First-principles data

orthorhombic NaTaO3 (space group Pnma), carriers: electrons; HSE; HSE06 conduction-band effective mass in the light-mass direction: 0.40 m0; HSE06 electron effective mass along the heaviest direction: 0.69 m0; assured electron density-of-states effective mass (HSE06): 0.65 m0; electron Fermi-surface complexity factor calculated with the HSE06 hybrid functional: 1.3; assured electron Fermi-surface complexity factor Nv*K* at the HSE06 level: 1.3; smallest HSE06 direct gap between the first and second conduction bands near the band edge: 0.02 eV
orthorhombic Ge2Zr (space group Cmcm); r²SCAN; E_f: -0.63 eV per atom
tetragonal F4Rb2V (space group I4/mmm); r²SCAN; density: 4.14 g/cc; energy of cohesion: 4.43 eV per atom
MoRu3 (space group P63/mmc), (20-21) surface; r²SCAN; E_surf: 2.95 J/m²